Q: What does B2GP-PLYP-D3(BJ)//ωB97X-D3(BJ) give for the gas-phase dissociation MoCp(CO)2 → MoCp(CO) + CO (remark: not checked against measurements; a ground state's spin is unsure; spin-contaminated)?
A: The bond dissociation energy D_0 is 2.21 eV.

Q: What does CCSD(T)//ωB97X-D3(BJ) give for gaseous TaO(OH)3 (name: trihydroxooxotantalum) (remark: not checked against measurements; the ion is at best metastable)?
A: The adiabatic electron affinity EA_ad is -0.21 eV and the vertical detachment energy of the anion is 1.16 eV.

Task: estimate the r²SCAN on HSE06 geometries result for Mg on Hf's site next to a vacancy of O in monoclinic HfO2 [P21/c] (charge -1, spin 1/2, on the O site with 3 Hf at a mean 2.08 Å, about C1 symmetry, nucleus: O with 3 Hf at 2.05 to 2.11 Å, 2.11 Å from the atom with the most spin).
Answer: electric quadrupole interaction constant eQV_zz/h of O-17 -1.14 MHz and atomic spin population (Voronoi partitioning) 0.056 electrons

Task: estimate the r²SCAN+rVV10 result for wurtzite GaN doped with Be on 6.25% of cation sites and charge-compensated by vacancies on 2.08% of the N sites (σ = 0, Ga45Be3N47 SQS (one configuration), lowest path found for P reversal of 48 f.u., no constraint on the path) (remark: not checked against measurements).
Answer: polarisation switching barrier 112.4 meV per formula unit

Task: estimate the DD-r²SCAN result for the H_i defect in diamond cubic Si [Fd-3m, no. 227] (energetically preferred configuration in each charge state).
Answer: P_min (q = +1, EF at VBM), lowest principal value of the elastic dipole tensor Pij (P > 0 for expansion) 4.2 eV, P2 (principal elastic dipole components ordered P1 ≤ P2 ≤ P3, positive = expansive), q = +1, EF = E_VBM 4.2 eV and P1 in the +1 charge state for EF = Ev (elastic dipole principal values ordered P1 ≥ P2 ≥ P3, positive for dilatation of the crystal) 8.7 eV

Task: estimate the ωB97X-D3(BJ) result for the initial complex of WOF4 with AlH(CH3)2 on the gas-phase ligand-exchange pathway to WH(O)F3 + Al(CH3)2F (singlet spin state).
Answer: W-F bond length (bond that breaks during the reaction) 1.85 angstrom, MBO of the W–F bond that breaks in the reaction 1.07, Al-H bond length (bond that breaks during the reaction) 1.83 angstrom, MBO of the Al–H bond that breaks in the reaction 0.30, r_W–H (bond formed during the reaction) 1.84 angstrom and Mayer bond order (MBO) of the W–H bond created during the reaction 0.64

Task: estimate the rev-vdW-DF2//r²SCAN+rVV10 result for the removal of one surface atom as H2O(g) on OH-bearing a-Al2O3 + 5.4 HCl(ads)/nm² in a rearranged geometry (lateral cell area of 1.11 nm²) (remark: not checked against measurements; a rebuilt layer, which a real surface needn't reach; an upper bound; one patch of a glass that a learned potential made).
Answer: minimum removal energy over the sites sampled, any ligands coming from the surface 0.94 eV

Task: estimate the rev-vdW-DF2 result for CH3NHCHCH2 adsorbed on Co/Si-terminated CoSi(100) (remark: this method missed its lab check).
Answer: chemisorption or physisorption energy (negative if bound) -1.81 eV and ΔE_form with CH4, NH3 and H2 gases as the energy reference 1.79 eV